## Fe₄CoPt₂Ni (space group P4mm, #99), (110) surface plane, t_film = 9.4 Å
HSE06 hybrid DFT results
density of states within about 0.2 eV of the Fermi level: 0.254 states/eV per atom
largest spin moment on one atom: 3.666 μB

## LaAgCuGe₂ (space group I4̄m2, #119), (100) surface plane, t_film = 6.4 Å
vdW-DF3-opt2 results
remark: doubtful
density of states within about 0.2 eV of the Fermi level: 0.540 states/eV per atom

## Nb₈Ir (space group Fmmm, #69), (001) surface plane, t_film = 13.7 Å
DFT-LDA results
density of states within about 0.2 eV of the Fermi level: 0.955 states/eV per atom

## Ti₃GeC (space group Cmcm, #63), (110) surface plane, t_film = 12.1 Å
DFT (PBEsol) results
density of states within about 0.2 eV of the Fermi level: 0.806 states/eV per atom